* Ga5Al3N7P (space group Cm), substitutional indium on the aluminum site (site 2 of 3), 1 in 6: PBEsol density of states within about 0.4 eV of the Fermi energy 0.022 states/eV per atom
* W7Co6 (10-11) surface (space group R-3m), 8.1 Å film: PBEsol γ_surf 3.67 J m-2
* CoPtNi2 (space group I4/mmm), (100) surface, 5.4 Å film: PBEsol spin polarization near the Fermi level -69.92 %, largest single-site spin moment (m_max) 1.969 μB
* Hf3VFe8 (space group R3m), neutral V-on-Hf antisite (next to 12 Fe and 4 Hf), 36-atom cell: PBEsol (remark: doubtful) density of states within about 0.4 eV of the Fermi energy 1.141 states/eV per atom, spin polarization near the Fermi level -17.13 %, total magnetization of the cell 31.46 μB, largest single-site spin moment (m_max) 1.757 μB
* Bi6TeO12 (space group R-3), substitutional zirconium on the bismuth site, 1 in 12: DD-r2SCANH computed max. energy gap near EF 2.132 eV, computed energy of the lowest unoccupied state relative to the highest occupied state 2.132 eV, total magnetization of the cell 1 μB, largest single-site spin moment (m_max) 0.165 μB
* SnPt2STe2Se3 (space group Cm): PET-MAD-S 1.6 (machine-learned potential) (remark: doubtful: it includes the strain energy of another functional's geometry) energy of mixing ΔE_mix (reference states: SnPt2SSe5 and SnPt2STe5, both in space group Cm) -0.886 meV atom⁻¹
* Sc5SnTe5 (100) surface (space group C2/m), 18.4 Å film: r2SCAN γ_surf 1.02 J m-2
* ordered Ga0.4Al0.6N (space group Imm2): PBEsol mean electronic dielectric constant ε∞ 5.060, isotropically averaged refractive index n(λ → ∞) 2.249